Al2AsSb (P-4m2) by DFT-r2SCAN -> hole mass (harmonic mean over directions) 0.223 m_e
Sn<sub>3</sub>Si<sub>4</sub>C<sub>5</sub>Ge<sub>2</sub> (Cm, No. 8), (001) biaxial strain, ε = -2.4% by SevenNet-0 (machine-learned potential) -> mean in-plane stress, positive in tension -3.812 GPa
ordered LiTa<sub>0.5</sub>Nb<sub>0.5</sub>O<sub>3</sub> (R3, No. 146), (10-10) biaxial strain, ε = +0.75% by DFT-PBEsol (remark: doubtful) -> hole mass (harmonic mean over directions) 1.764 m_e
ordered Sn<sub>0.75</sub>Ge<sub>0.25</sub>O<sub>2</sub> (C2/m, No. 12) by DFT-PBEsol -> hole mass (harmonic mean over directions) 1.477 m_e